Calculated properties

When VTi3O8 (Cmmm) is calculated with r2SCAN, the volume is 10 Å³ per atom.